Computed values

With r2SCAN, we obtain for Cs₂MnReN₄ [Cmc2₁, No. 36] a net spin moment of 0.00 μB per atom.

Calculations on Ca₅Ag₂Bi [I4/mcm, No. 140] with r2SCAN yield a net spin moment of 0.06 μB per atom.

Calculations on Pb2AlTaO6 [Fm-3m] with r2SCAN yield a net spin moment of 0.00 μB per atom.

Calculations on Sc8HfB12N2F [P-3m1] with r2SCAN yield a net spin moment of 0.00 μB per atom.

Calculations on trirutile copper(II) tantalate with r²SCAN+U+rVV10 yield a net spin moment of 0.00 μB per atom.

With r²SCAN+U, we obtain for Sr₅Ti₇O₁₉ [Pmma, No. 51] a net spin moment of 0.00 μB per atom.

With r2SCAN, we obtain for Ti₁₀Sn₂C₉ [P-3m1, No. 164] a net spin moment of 0.00 μB per atom.

With r²SCAN+rVV10, we obtain for CsSc₃O₂N₂ [P2₁/m, No. 11] a net spin moment of 0.00 μB per atom.

Calculations on Hf₃TiO₈ [P-1, No. 2] with r2SCAN yield a net spin moment of 0.00 μB per atom.

With r2SCAN, we obtain for dysprosium oxide (Dy₂O₃) [P4₂/nmc, No. 137] (remark: 4f moments left out) a net spin moment of 0.00 μB per atom.

With r²SCAN+rVV10, we obtain for HgZn₃Te₄ [Pmn2₁, No. 31] a net spin moment of 0.00 μB per atom.

With r2SCAN, we obtain for GeWO₄ [Pnna, No. 52] a net spin moment of 0.00 μB per atom.

With r2SCAN, we obtain for LaYTeO₆ [P321, No. 150] a net spin moment of 0.00 μB per atom.

With r2SCAN, we obtain for TaNb₂C₂HS [P-3m1, No. 164] a net spin moment of 0.00 μB per atom.

With r²SCANh, we obtain for bismuth sulfide (Bi₂S₃) [R-3m, No. 166] a net spin moment of 0.00 μB per atom.

With r²SCAN+rVV10, we obtain for Sb2O3 [P-3m1] a net spin moment of 0.00 μB per atom.

Calculations on LiZr₃C₂O₂ [R-3m, No. 166] with r2SCAN yield a net spin moment of 0.00 μB per atom.

With r²SCAN+rVV10, we obtain for NaBa2Cr4P4 [I4mm] a net spin moment of 0.00 μB per atom.

With r2SCAN, we obtain for Sr₅Ge₂Po₂ [Cmce, No. 64] a net spin moment of 0.00 μB per atom.

With r2SCAN, we obtain for BaSc₃Ru₂Ge [P4/nmm, No. 129] a net spin moment of 0.00 μB per atom.

Calculations on KPtGa₄Ge₂ [Pmm2, No. 25] with r²SCAN+rVV10 yield a net spin moment of 0.00 μB per atom.

Calculations on LiTa3Os4 [I41/amd] with r2SCAN yield a net spin moment of 0.00 μB per atom.

With HSE06, we obtain for GaCrV₂O₆ [R3, No. 146] a net spin moment of 0.00 μB per atom.

With r²SCAN+rVV10, we obtain for GdBi₁₇Te₁₇Se₁₈S [Cm, No. 8] (remark: the magnetic order is undecided) a net spin moment of 0.13 μB per atom.

With HSE06, we obtain for Cu₂MgTiO₄ [C2/m, No. 12] a net spin moment of 0.00 μB per atom.

With r2SCAN, we obtain for NaGdRu₃Si₃ [P4/nmm, No. 129] (remark: the magnetic order is undecided) a net spin moment of 0.88 μB per atom.

Calculations on BaCu₂SiS₄ [I-42m, No. 121] with r2SCAN yield a net spin moment of 0.00 μB per atom.

Calculations on HoPt₃ [Pm-3m, No. 221] with r2SCAN (remark: 4f moments left out) yield a net spin moment of 0.00 μB per atom.

Calculations on Ti₇W₂C₆Sb₂ [C2/m, No. 12] with PBEsol yield a net spin moment of 0.00 μB per atom.

With r²SCAN+rVV10, we obtain for AgHgOF [Cmcm, No. 63] a net spin moment of 0.00 μB per atom.

With r2SCAN, we obtain for PdPt₂Ag₁₂Au₂₁ [P-3m1, No. 164] a net spin moment of 0.00 μB per atom.

Calculations on PdPtHg₂ [Cmcm, No. 63] with r2SCAN yield a net spin moment of 0.00 μB per atom.